{"formula": "MoSSe", "case": "isolated sheet, in-plane uniaxial ε = +1.6%, ⊥ shortest lattice translation", "xc": "HSE06@PBE", "computed bandgap energy [eV]": 2.18}
{"formula": "WMoSTe3", "sg": "P3m1", "case": "uniaxial [11-20] strain of -2%", "xc": "HSEsol", "computed bandgap energy [eV]": 0.86}
{"formula": "GeSi2N4", "sg": "P2_1/m", "case": "uniaxial [010] strain of +2%", "xc": "HSE06@PBE", "computed bandgap energy [eV]": 4.98}
{"formula": "fluorite cadmium fluoride", "sg": "Fm-3m", "case": "ε_biax = +2% in the (111) plane", "experiment": "unstrained CdF2 (cubic fluorite, Fm-3m): band gap 8.0 eV", "xc": "GW (G0W0 from PBE)", "computed bandgap energy [eV]": 5.25}
{"formula": "Mn6SnBi", "sg": "P-6m2", "case": "ε_biax = -3% in the (11-20) plane", "xc": "r²SCAN", "computed bandgap energy [eV]": 0.00}
{"formula": "PbZrO3 (PZO)", "sg": "Pm-3m", "case": "constrained to the PbTiO3 lattice", "xc": "PBE0", "computed bandgap energy [eV]": 4.14}
{"formula": "Cu3N", "sg": "P6322", "experiment": "Cu3N (phase not stated): optical gap 1.48 eV (powder, direct gap, Cu second phase present)", "xc": "GGA-PBEsol", "computed bandgap energy [eV]": 0.00}
{"formula": "AlBN2", "sg": "P-62m", "xc": "LDA", "computed bandgap energy [eV]": 2.45}